Simulation summary

crystal	space group	functional	result
CuMg2Nb2O8	C2/c	HSE06 hybrid DFT	calculated lowest direct bandgap 3.89 eV
Al2TeSe2	I4_1md	HSE06 hybrid DFT	calculated lowest direct bandgap 3.40 eV
Gd(SH)S	P21/c	HSE06 hybrid DFT	calculated lowest direct bandgap 3.31 eV
AgGaTeSe	I212121	HSE06+D3	calculated lowest direct bandgap 1.42 eV; bandgap calculated with spin–orbit coupling (SOC) 1.24 eV; volumetric mass density 6.02 g/cm^3; ΔE vs. competing phases 20 meV per atom
barium selenite	P2_1/m	HSE06 hybrid DFT	calculated lowest direct bandgap 5.28 eV; bandgap calculated with spin–orbit coupling (SOC) 5.28 eV
Sr3ZrTi2O9	C2/m	HSE06 hybrid DFT	calculated lowest direct bandgap 3.58 eV; bandgap calculated with spin–orbit coupling (SOC) 3.58 eV; volumetric mass density 5.26 g/cm^3; ΔE vs. competing phases 16 meV per atom
Rb2Zn3S4	Ibam	HSE06 hybrid DFT	calculated lowest direct bandgap 3.82 eV
ordered CdTe0.75S0.25	Pmm2	r²SCAN+rVV10	calculated lowest direct bandgap 0.93 eV
ordered In0.5GaAl0.5O3	Pna2_1	HSE06 hybrid DFT	calculated lowest direct bandgap 4.20 eV; bandgap calculated with spin–orbit coupling (SOC) 4.20 eV
Li2CaSnO4	I-42m	HSE06 hybrid DFT	calculated lowest direct bandgap 4.54 eV
Sr3Al2P4	C2/c	HSE06 hybrid DFT	calculated lowest direct bandgap 1.95 eV; bandgap calculated with spin–orbit coupling (SOC) 1.95 eV
Cd2Sb3Br	C2/c	HSE06 hybrid DFT	calculated lowest direct bandgap 1.73 eV; bandgap calculated with spin–orbit coupling (SOC) 1.35 eV
Sr3(BO3)As	P6_3/mmc	HSE06 hybrid DFT	calculated lowest direct bandgap 2.96 eV; bandgap calculated with spin–orbit coupling (SOC) 2.76 eV
Zn2AsN3	Cmc21	HSE06 hybrid DFT	calculated lowest direct bandgap 3.18 eV; volumetric mass density 5.95 g/cm^3; ΔE vs. competing phases 82 meV per atom
ordered CaSe0.5S0.5	I-42d	HSE06 hybrid DFT	calculated lowest direct bandgap 4.22 eV; bandgap calculated with spin–orbit coupling (SOC) 4.12 eV
GdBiTe3	R3m	HSE06 hybrid DFT	calculated lowest direct bandgap 1.42 eV